InAlNb$_{6}$ in Pm$\bar{3}$, no. 200 by DFT (PBE) -> lattice constant a 5.259 Å, density 7.982 g/cm³, mean distance to the nearest neighbour 2.638 Å
MnFe4Pt2Ni3 in Pm, +1% uniaxial strain along [010] by vdW-DF-cx -> magnetic moment 1.7 μB per atom
TaBiTe$_{4}$ in P$\bar{6}$m2, no. 187 by PBE+D3(BJ) -> calculated band gap 0.0 eV
SnRuSr$_{2}$O$_{6}$ in P4/mmm, no. 123 by AM05 -> magnetic moment 0.0 μB per atom